In4SnS7 in Pmn21, orthorhombic by r2SCAN+rVV10 -> mean Bader basin volume V_Bader of In 18.5 Å3, mean Bader basin volume V_Bader of Sn 32.8 Å3, mean Bader basin volume V_Bader of S 31.7 Å3
CsCdNpI6 in C2, monoclinic by r2SCAN+U -> mean Bader basin volume V_Bader of Cs 42.1 Å3, mean Bader basin volume V_Bader of Cd 19.1 Å3, mean Bader basin volume V_Bader of Np 23.8 Å3, mean Bader basin volume V_Bader of I 54.0 Å3
Li2MgPt2Si2 in R-3m, rhombohedral by DFT (r2SCAN) -> mean Bader basin volume V_Bader of Li 3.5 Å3, mean Bader basin volume V_Bader of Mg 5.2 Å3, mean Bader basin volume V_Bader of Pt 29.8 Å3, mean Bader basin volume V_Bader of Si 17.0 Å3
Li6HgSn in R-3m, rhombohedral by DFT (r2SCAN) -> mean Bader basin volume V_Bader of Li 4.0 Å3, mean Bader basin volume V_Bader of Hg 55.4 Å3, mean Bader basin volume V_Bader of Sn 60.9 Å3
TiOsGe in Ima2, orthorhombic by DFT (r2SCAN) -> mean Bader basin volume V_Bader of Ti 9.8 Å3, mean Bader basin volume V_Bader of Os 19.6 Å3, mean Bader basin volume V_Bader of Ge 15.5 Å3
V3NiRu2 in Cmmm, orthorhombic by DFT (r2SCAN) -> mean Bader basin volume V_Bader of V 9.7 Å3, mean Bader basin volume V_Bader of Ni 13.6 Å3, mean Bader basin volume V_Bader of Ru 17.7 Å3
CsAmSe2 in R-3m, rhombohedral by r2SCAN+rVV10 -> mean Bader basin volume V_Bader of Cs 38.2 Å3, mean Bader basin volume V_Bader of Am 21.8 Å3, mean Bader basin volume V_Bader of Se 37.3 Å3
Sc2VC3 in Pbam, orthorhombic by DFT (r2SCAN) -> mean Bader basin volume V_Bader of Sc 9.6 Å3, mean Bader basin volume V_Bader of V 8.9 Å3, mean Bader basin volume V_Bader of C 13.5 Å3
NaIn(TeO3)2 in Pbca, orthorhombic by DFT (r2SCAN) -> mean Bader basin volume V_Bader of Na 9.4 Å3, mean Bader basin volume V_Bader of In 11.6 Å3, mean Bader basin volume V_Bader of Te 18.3 Å3, mean Bader basin volume V_Bader of O 15.6 Å3
C6H17BClN in P21, monoclinic by r2SCAN+rVV10 -> mean Bader basin volume V_Bader of C 8.6 Å3, mean Bader basin volume V_Bader of H 6.4 Å3, mean Bader basin volume V_Bader of B 2.6 Å3, mean Bader basin volume V_Bader of N 8.1 Å3, mean Bader basin volume V_Bader of Cl 30.7 Å3
Y8IrGe3Te4 in R-3m, rhombohedral by r2SCAN+rVV10 -> mean Bader basin volume V_Bader of Y 16.4 Å3, mean Bader basin volume V_Bader of Ir 35.5 Å3, mean Bader basin volume V_Bader of Ge 35.2 Å3, mean Bader basin volume V_Bader of Te 40.5 Å3
Ra2Ca2Bi2S in I4/mmm, tetragonal by r2SCAN+rVV10 -> mean Bader basin volume V_Bader of Ra 37.7 Å3, mean Bader basin volume V_Bader of Ca 15.1 Å3, mean Bader basin volume V_Bader of Bi 63.2 Å3, mean Bader basin volume V_Bader of S 30.1 Å3
C12H12ClNO3 in P-1, triclinic by r2SCAN+rVV10 -> mean Bader basin volume V_Bader of C 9.2 Å3, mean Bader basin volume V_Bader of H 6.2 Å3, mean Bader basin volume V_Bader of O 16.4 Å3, mean Bader basin volume V_Bader of N 12.7 Å3, mean Bader basin volume V_Bader of Cl 29.1 Å3
K2PbCl4F2 in C2/m, monoclinic by r2SCAN+rVV10 -> mean Bader basin volume V_Bader of K 21.2 Å3, mean Bader basin volume V_Bader of Pb 14.9 Å3, mean Bader basin volume V_Bader of Cl 31.2 Å3, mean Bader basin volume V_Bader of F 17.9 Å3
Y2AuGa3 in Fmmm by DFT (r2SCAN) -> mean Bader basin volume V_Bader of Y 16.1 Å3, mean Bader basin volume V_Bader of Au 27.8 Å3, mean Bader basin volume V_Bader of Ga 21.6 Å3
Pd8In2As in Immm, orthorhombic by DFT (r2SCAN) -> mean Bader basin volume V_Bader of Pd 16.9 Å3, mean Bader basin volume V_Bader of In 14.9 Å3, mean Bader basin volume V_Bader of As 14.0 Å3
C9H13Cl3N2O in P-1, triclinic by r2SCAN+rVV10 -> mean Bader basin volume V_Bader of C 8.8 Å3, mean Bader basin volume V_Bader of H 6.2 Å3, mean Bader basin volume V_Bader of O 16.4 Å3, mean Bader basin volume V_Bader of N 13.3 Å3, mean Bader basin volume V_Bader of Cl 30.1 Å3
CuZnP in C2, monoclinic by DFT (r2SCAN) -> mean Bader basin volume V_Bader of Cu 13.2 Å3, mean Bader basin volume V_Bader of Zn 13.2 Å3, mean Bader basin volume V_Bader of P 20.2 Å3
FeSn3Se in Pm-3m, cubic by DFT (r2SCAN) -> mean Bader basin volume V_Bader of Fe 14.1 Å3, mean Bader basin volume V_Bader of Sn 23.3 Å3, mean Bader basin volume V_Bader of Se 32.6 Å3
C6H11NO2 in P21/c by r2SCAN+rVV10 -> mean Bader basin volume V_Bader of C 7.5 Å3, mean Bader basin volume V_Bader of H 5.6 Å3, mean Bader basin volume V_Bader of O 16.9 Å3, mean Bader basin volume V_Bader of N 13.1 Å3
Ho5Au2Sb in I4/mcm by DFT (r2SCAN) -> mean Bader basin volume V_Bader of Ho 19.6 Å3, mean Bader basin volume V_Bader of Au 33.0 Å3, mean Bader basin volume V_Bader of Sb 40.9 Å3
C18H26Lu2N2O20 in P-1, triclinic by r2SCAN+rVV10 -> mean Bader basin volume V_Bader of N 15.0 Å3, mean Bader basin volume V_Bader of H 3.4 Å3, mean Bader basin volume V_Bader of Lu 11.4 Å3, mean Bader basin volume V_Bader of C 8.1 Å3, mean Bader basin volume V_Bader of O 16.8 Å3
C10H4Cl8N2Zn in P42nm, tetragonal by r2SCAN+rVV10 -> mean Bader basin volume V_Bader of Zn 12.2 Å3, mean Bader basin volume V_Bader of C 9.3 Å3, mean Bader basin volume V_Bader of N 13.6 Å3, mean Bader basin volume V_Bader of H 5.6 Å3, mean Bader basin volume V_Bader of Cl 30.1 Å3
ScHf2Pd2 in P4/mbm, tetragonal by DFT (r2SCAN) -> mean Bader basin volume V_Bader of Sc 14.0 Å3, mean Bader basin volume V_Bader of Hf 16.6 Å3, mean Bader basin volume V_Bader of Pd 24.9 Å3